First-principles data

With VASP (PBE), we obtain for Sn in Ge(001) at −4% strain under Cl at Δμ = −0.2 eV a surface-clearing potential of -0.655 eV, an average surface stress f of 0.311 N/m, a separation from the nearest phase boundary of 0.36 eV and an energy of segregation of -0.289 eV.
With r²SCAN, we obtain for Ge in −4% strained Si(001) in the presence of Bi (Δμ = −0.48 eV) a surface-clearing potential of -0.837 eV, an average surface stress f of -1.74 N/m, a separation from the nearest phase boundary of 0.075 eV and an energy of segregation of -0.0891 eV.